Computed values

At the DFT (PBEsol) level, Cd₃MgS₃Te (space group No. 156) (external pressure of 4 GPa) shows a volume of 24.6 Å³/atom.